DFT results

Ru diffusing interstitially in hafnium carbide in Fm3̄m was studied in r²SCAN, where its ruthenium Bader net charge in the minimum-energy state equals 0.02 e, its m_Ru, lowest-energy state equals 0 μ_B, its relaxation volume in the lowest-energy state equals 24.5 Å³ and its shortest Ru-C distance in the lowest-energy state equals 1.79 Å.